Simulation summary

Within r²SCAN, Cu3MnS4 (P-43m) is found to have a largest local moment of 2.29 Bohr magnetons, a J_s of 0.00 T and an energy advantage of parallel spin alignment over the best alternative arrangement of -4 meV per magnetic atom.

Within r²SCAN, K2MgPuO6 (Fm-3m) is found to have a largest local moment of 1.03 Bohr magnetons, a J_s of 0.00 T, an abs((N_↑ − N_↓)/(N_↑ + N_↓)) at E_F of 0.0 % and an energy advantage of parallel spin alignment over the best alternative arrangement of -91.9 meV per magnetic atom.

Within r²SCAN, Na4CuMn5O10 (C2/m) (remark: the magnetic order is undecided) is found to have a largest local moment of 3.24 Bohr magnetons, a J_s of 0.00 T and an energy advantage of parallel spin alignment over the best alternative arrangement of -29 meV per magnetic atom.

Ce2Ta5O9 (P4/mmm) was studied in GGA-PBE, where its largest local moment equals 1.22 Bohr magnetons, its J_s equals 0.15 T, its abs((N_↑ − N_↓)/(N_↑ + N_↓)) at E_F equals 78 % and its energy advantage of parallel spin alignment over the best alternative arrangement equals 27 meV per magnetic atom.